First-principles data

At the DFT-LDA level, a neutral H interstitial defect (Hᵢ) in AsP₅Sr₈ in I4̄ (28 atoms per supercell) shows a density of states within about 0.4 eV of the Fermi level of 0.751 states/eV per atom.
According to DFT-LDA, a Cu-for-Ge substitution (CuGe) in GeS₂ in I4̄2d (1 in every 10 substituted) (remark: doubtful: the moment doesn't fit the electron count, so bands are partly filled on this k-mesh) has a calculated widest gap near the Fermi level of 1.869 eV and a calculated gap between filled and empty levels of 0.000 eV. In the lab, undoped GeS2 (amorphous) shows an optical gap of 3.07 eV.
According to TM, a neutral vacant Pt site (VPt) (site 2 of 2) in MgPt₄ScSi₂ in Amm2 (24 atoms per supercell) has a density of states within about 0.4 eV of the Fermi level of 0.358 states/eV per atom.
At the HSE06 hybrid DFT level, K2NaAu3C6 in C2/m (remark: doubtful: it includes the strain energy of another functional's geometry) shows an energy of mixing from NaAuC2 and KAuC2 in the P4/mmm structure of 12.13 meV/atom.
At the HISS level, K₂PdTe₂ (1 0 0) in Immm (8.0 Å slab) shows a calculated band gap of 0.00 eV.
According to vdW-DF3-opt1, a 2D sheet of Se₁₀Sn₄Ti has an ionization potential of 5.95 eV.
At the GGA-PBEsol level, BaO₃Sn (112̄0) in R3̄ (5.7 Å slab) shows a surface energy of 0.68 J/m2.
According to DFT-LDA, Te₂Ti in R3̄m has a density of states within about 0.2 eV of the Fermi level of 0.520 states/eV per atom and a mean Fermi velocity of 3.947 10⁵ m/s.